Calculated properties

* NiBe2 (P-3m1): r2SCAN ΔEf -0.31 eV/atom